Computed values

r2SCAN meta-GGA gives a Si dangling bond (backed by three Si, a centre of the Pb family) near the interface of Si2N2O/Si(001) (0.8 Å into the Si from interface 1, total charge 0, reaction: Si• + HF → Si-F + H) (remark: one path at one site in one model; the released atom ends up bonded, not free; an end point may not be fully relaxed; not checked against measurements) an E_TS − E(DB⁰) − E(HF, gas) of 1.04 eV, a final-state energy relative to the isolated neutral dangling bond and gas-phase HF of -0.80 eV and a reaction energy from isolated reactants to isolated products of 0.49 eV.
PBE0-D3(BJ) predicts that gaseous HfCl4(CO) has a magnitude of the dipole moment of 2.38 D, an orbital energy of the HOMO of -9.36 eV, a calculated HOMO-LUMO energy gap of 6.71 eV, a ZPE correction to the electronic energy of 31.3 kJ mol⁻¹, a S°_298 of 436 J/(mol K) and a harmonic frequency of the mode with the highest IR intensity of 381 cm^-1.